harmonic transition-state theory on RPBE//rev-vdW-DF2 gives CH₂CCH₂* → CH₂CCH* + H* on the Al-terminated θ-CuAl₂(001) surface (remark: the surface itself rearranges) a log10 kf(200 °C) in s⁻¹ of 0.1, a log10 kf(300 °C) in s⁻¹ of 2.4, a log10 kf(400 °C) in s⁻¹ of 4.0, a base-10 logarithm of the per-site reverse rate constant in s⁻¹ at 300 °C and unit coverages of 3.7 and a log10 of the reactive uptake coefficient per gas-surface collision at T = 300 °C of -3.3. harmonic transition-state theory on rev-vdW-DF2 gives the reaction Ru(tmm)(CO)3* → Ru(CO)3* + tmm* on Ru(0001) precovered with 1.9 tmm per nm² (1.59 nm² cell, tmm: trimethylenemethane) (remark: this method missed its lab check on clean surfaces' barriers; DFT didn't follow the whole path; may be too fast, as any rise to the separated fragments isn't counted) a log10 kf(200 °C) in s⁻¹ of 0.8, a log10 kf(300 °C) in s⁻¹ of 2.9, a log10 kf(400 °C) in s⁻¹ of 4.4 and a log10 of the probability of reaction per impinging gas molecule at 300 °C, provided the layer does not block it of 0.0. harmonic transition-state theory on RPBE//rev-vdW-DF2 gives the reaction Al(CH3)2* + CuCl* → Al(CH3)2Cl* + Cu* on Cu(111) (remark: the path may rise further; a lower minimum lies just before the saddle; only an estimate, as no saddle converged) a lg(kf/s⁻¹) at 200 °C, site-normalised, unit coverages of 12.1, a lg(kf/s⁻¹) at 300 °C, site-normalised, unit coverages of 12.1 and a lg(kf/s⁻¹) at 400 °C, site-normalised, unit coverages of 12.1. harmonic transition-state theory on RPBE//rev-vdW-DF2 gives the reaction Ti(HN(CH3)2)(N(CH3)2)(NH2)* → Ti(N(CH3)2)(NH2)* + HN(CH3)2* on N/Ti-terminated TiN(100) a log10 kf(200 °C) in s⁻¹ of 8.8, a log10 kf(300 °C) in s⁻¹ of 9.7, a log10 kf(400 °C) in s⁻¹ of 10.4 and a base-10 logarithm of the per-site reverse rate constant in s⁻¹ at 300 °C and unit coverages of 9.7. harmonic transition-state theory on rev-vdW-DF2 gives the reaction Ti(CH3)2Cl2* → Ti(CH3)Cl2* + CH3* on Al-terminated Al3Ti(110) (remark: this method missed its lab check on barriers; the saddle has no imaginary mode on a rigid slab) a log10 kf(200 °C) in s⁻¹ of 8.1, a log10 kf(300 °C) in s⁻¹ of 9.2, a log10 kf(400 °C) in s⁻¹ of 9.9 and a base-10 logarithm of the per-site reverse rate constant in s⁻¹ at 300 °C and unit coverages of 10.2. harmonic transition-state theory on rev-vdW-DF2 gives *CH₃C(CH₂)(CH₃)N → *CH₃C(CH₂)CH₃ + *N on t-WSi₂(112) (tetragonal phase, Si-terminated) (remark: this method missed its lab check on barriers) a log10 kf(200 °C) in s⁻¹ of 7.0, a log10 kf(300 °C) in s⁻¹ of 8.3, a log10 kf(400 °C) in s⁻¹ of 9.1 and a base-10 logarithm of the per-site reverse rate constant in s⁻¹ at 300 °C and unit coverages of 8.4. harmonic transition-state theory on RPBE//rev-vdW-DF2 gives Rh(CH₃CH(CH₂)CH₃)(PF₃)₂* + H* → Rh(PF₃)₂* + CH₃CH(CH₃)CH₃* on the Al/Rh-terminated RhAl(110) surface a lg(kf/s⁻¹) at 200 °C, site-normalised, unit coverages of 9.8, a lg(kf/s⁻¹) at 300 °C, site-normalised, unit coverages of 10.3, a lg(kf/s⁻¹) at 400 °C, site-normalised, unit coverages of 10.8 and a base-10 logarithm of the per-site reverse rate constant in s⁻¹ at 300 °C and unit coverages of -1.2. harmonic transition-state theory on optB88-vdW//rev-vdW-DF2 gives the reaction Ir(hfac)* → Ir(CF3C(O)CC(CF3)O)* + H* on Ir(211) (hfac: hexafluoroacetylacetonate) (remark: the same calculation in rev-vdW-DF2 missed its lab check on barriers) a log10 kf(200 °C) in s⁻¹ of 7.3, a log10 kf(300 °C) in s⁻¹ of 8.4, a log10 kf(400 °C) in s⁻¹ of 9.2 and a base-10 logarithm of the per-site reverse rate constant in s⁻¹ at 300 °C and unit coverages of 5.1. harmonic transition-state theory on r²SCAN+rVV10//rev-vdW-DF2 gives the reaction MoBr4* + H* → MoBr3* + HBr* on Si-terminated Mo3Si(110) (remark: the same calculation in rev-vdW-DF2 missed its lab check on barriers; probably too high; only an estimate, as no saddle converged) a lg(kf/s⁻¹) at 200 °C, site-normalised, unit coverages of 1.7, a lg(kf/s⁻¹) at 300 °C, site-normalised, unit coverages of 4.2, a lg(kf/s⁻¹) at 400 °C, site-normalised, unit coverages of 5.9 and a base-10 logarithm of the per-site reverse rate constant in s⁻¹ at 300 °C and unit coverages of 6.5. harmonic transition-state theory on RPBE//rev-vdW-DF2 gives the reaction Pt(CH2)(CH3)(cod)* → Pt(CH3)(cod)* + CH2* on Si-terminated PtSi(011) (axes b < a < c) (cod: 1,5-cyclooctadiene) a log10 kf(200 °C) in s⁻¹ of 4.8, a log10 kf(300 °C) in s⁻¹ of 6.3, a log10 kf(400 °C) in s⁻¹ of 7.4 and a base-10 logarithm of the per-site reverse rate constant in s⁻¹ at 300 °C and unit coverages of 6.2. harmonic transition-state theory on rev-vdW-DF2 predicts that cleavage of fluorine from surface-bound SiF₃, with SiF₂ and F both staying adsorbed, on NbSi₂(101̄2) terminated by silicon (remark: this method missed its lab check on barriers) has a log10 kf(200 °C) in s⁻¹ of 10.3, a log10 kf(300 °C) in s⁻¹ of 10.7, a log10 kf(400 °C) in s⁻¹ of 10.9 and a base-10 logarithm of the per-site reverse rate constant in s⁻¹ at 300 °C and unit coverages of 12.9. harmonic transition-state theory on r²SCAN+rVV10//rev-vdW-DF2 gives the ring-opening step C6(ring, ad) → C6(chain, ad) at the Rh(111) surface (chain-C6: a chain of bare carbon atoms, ring-C6: a ring of bare carbon atoms) (remark: the same calculation in rev-vdW-DF2 missed its lab check on barriers; the slab's lower magnetic state isn't used) a log10 kf(200 °C) in s⁻¹ of 1.8, a log10 kf(300 °C) in s⁻¹ of 4.0, a log10 kf(400 °C) in s⁻¹ of 5.5 and a log10 of the reverse rate constant in s⁻¹ at 300 °C of -2.1. harmonic transition-state theory on optB88-vdW//rev-vdW-DF2 gives the reaction cyclo[CH(SiCl2)CHCHCHCH]* → cyclo[CH(SiCl)CHCHCHCH]* + Cl* on Si-terminated TiSi(210) (axes b < c < a) (remark: the same calculation in rev-vdW-DF2 missed its lab check on barriers) a log10 kf(200 °C) in s⁻¹ of 11.9, a log10 kf(300 °C) in s⁻¹ of 12.1, a log10 kf(400 °C) in s⁻¹ of 12.3 and a base-10 logarithm of the per-site reverse rate constant in s⁻¹ at 300 °C and unit coverages of 11.1. harmonic transition-state theory on RPBE//rev-vdW-DF2 gives MoO(NH)(OH)Cl* → MoO(NH)Cl* + OH* on the Mo/N-terminated β-Mo₂N(001) surface a log10 kf(200 °C) in s⁻¹ of 3.6, a log10 kf(300 °C) in s⁻¹ of 5.3, a log10 kf(400 °C) in s⁻¹ of 6.5 and a base-10 logarithm of the per-site reverse rate constant in s⁻¹ at 300 °C and unit coverages of 12.0. harmonic transition-state theory on r²SCAN+rVV10//rev-vdW-DF2 gives the surface reaction Si₂H₆_ads + Cl_ads → SiH₃SiH₂_ads + HCl_ads on Si-terminated TaSi₂(101̄2) (remark: the same calculation in rev-vdW-DF2 missed its lab check on barriers; an adsorbate has partly split; a lower path, on which other bonds change too, may exist) a lg(kf/s⁻¹) at 200 °C, site-normalised, unit coverages of -10.7, a lg(kf/s⁻¹) at 300 °C, site-normalised, unit coverages of -6.2 and a lg(kf/s⁻¹) at 400 °C, site-normalised, unit coverages of -3.1. harmonic transition-state theory on RPBE//rev-vdW-DF2 predicts that chlorine transfer from adsorbed SiCl₃OH to the Si-terminated (101̄1) surface of hexagonal MoSi₂ to form adsorbed SiCl₂OH (remark: the reactant is unbound in this method, so this means little) has a log10 kf(200 °C) in s⁻¹ of 0.2, a log10 kf(300 °C) in s⁻¹ of 2.2 and a log10 kf(400 °C) in s⁻¹ of 3.7. harmonic transition-state theory on r²SCAN+rVV10//rev-vdW-DF2 gives the elementary step SiHCH₃* + * → CH₃* + SiH* on Mo(110) (remark: the same calculation in rev-vdW-DF2 missed its lab check on barriers) a log10 kf(200 °C) in s⁻¹ of 0.5, a log10 kf(300 °C) in s⁻¹ of 2.6, a log10 kf(400 °C) in s⁻¹ of 4.0 and a base-10 logarithm of the per-site reverse rate constant in s⁻¹ at 300 °C and unit coverages of 2.4. harmonic transition-state theory on r²SCAN+rVV10//rev-vdW-DF2 predicts that C–H bond scission in C5H6* to give C5H5* and H* on W(110) (remark: the same calculation in rev-vdW-DF2 missed its lab check on barriers) has a log10 kf(200 °C) in s⁻¹ of 11.5, a log10 kf(300 °C) in s⁻¹ of 11.8, a log10 kf(400 °C) in s⁻¹ of 12.0, a base-10 logarithm of the per-site reverse rate constant in s⁻¹ at 300 °C and unit coverages of 4.0 and a log10 of the reactive uptake coefficient per gas-surface collision at T = 300 °C of 0.0. harmonic transition-state theory on rev-vdW-DF2 gives the surface reaction Al(CH₃CH(CH₂)CH₃)(ads) → Al(ads) + CH₃CH(CH₂)CH₃(ads) on Al₃Ta(110) with Al termination (remark: this method missed its lab check on barriers) a log10 kf(200 °C) in s⁻¹ of 6.3, a log10 kf(300 °C) in s⁻¹ of 7.4, a log10 kf(400 °C) in s⁻¹ of 8.2 and a base-10 logarithm of the per-site reverse rate constant in s⁻¹ at 300 °C and unit coverages of 6.7. harmonic transition-state theory on r²SCAN+rVV10//rev-vdW-DF2 predicts that the reaction Ni(Me-amd)* + H* → Ni* + HMe-amd* on Si-terminated NiSi2(111) (HMe-amd: N,N'-dimethylacetamidine, Me-amd: N,N'-dimethylacetamidinate) (remark: the same calculation in rev-vdW-DF2 missed its lab check on barriers) has a lg(kf/s⁻¹) at 200 °C, site-normalised, unit coverages of -5.3, a lg(kf/s⁻¹) at 300 °C, site-normalised, unit coverages of -2.1, a lg(kf/s⁻¹) at 400 °C, site-normalised, unit coverages of 0.2 and a base-10 logarithm of the per-site reverse rate constant in s⁻¹ at 300 °C and unit coverages of 5.7. harmonic transition-state theory on r²SCAN+rVV10//rev-vdW-DF2 predicts that the reaction Ni(cyclo[CCHCHCHCH])(Cp)* → Ni(Cp)* + cyclo[CCHCHCHCH]* on Ni-terminated δ-Ni2Si(100) (axes b < a < c) (remark: the same calculation in rev-vdW-DF2 missed its lab check on barriers) has a log10 kf(200 °C) in s⁻¹ of 7.2, a log10 kf(300 °C) in s⁻¹ of 8.2, a log10 kf(400 °C) in s⁻¹ of 8.9 and a base-10 logarithm of the per-site reverse rate constant in s⁻¹ at 300 °C and unit coverages of 13.0. harmonic transition-state theory on RPBE//rev-vdW-DF2 predicts that Al(N(CH₃)₂)I* → Al(N(CH₃)₂)* + I* on the Al/Sc-terminated Al₃Sc(111) surface has a log10 kf(200 °C) in s⁻¹ of 12.6, a log10 kf(300 °C) in s⁻¹ of 12.9, a log10 kf(400 °C) in s⁻¹ of 13.0 and a base-10 logarithm of the per-site reverse rate constant in s⁻¹ at 300 °C and unit coverages of 10.0. harmonic transition-state theory on r²SCAN+rVV10//rev-vdW-DF2 predicts that the reaction SiFI2* → SiFI* + I* on Si-terminated IrSi(011) (axes b < a < c) (remark: the same calculation in rev-vdW-DF2 missed its lab check on barriers; the saddle has no imaginary mode on a rigid slab) has a log10 kf(200 °C) in s⁻¹ of 11.0, a log10 kf(300 °C) in s⁻¹ of 11.2, a log10 kf(400 °C) in s⁻¹ of 11.4 and a base-10 logarithm of the per-site reverse rate constant in s⁻¹ at 300 °C and unit coverages of 4.7. harmonic transition-state theory on rev-vdW-DF2 predicts that the reaction CO* → C* + O* on Si-terminated MnP-type RhSi(011) (axes b < a < c) (remark: this method missed its lab check on barriers; a much lower path may exist) has a log10 kf(200 °C) in s⁻¹ of -13.8, a log10 kf(300 °C) in s⁻¹ of -9.2, a log10 kf(400 °C) in s⁻¹ of -6.0, a base-10 logarithm of the per-site reverse rate constant in s⁻¹ at 300 °C and unit coverages of 4.9 and a log10 of the reactive uptake coefficient per gas-surface collision at T = 300 °C of -14.5.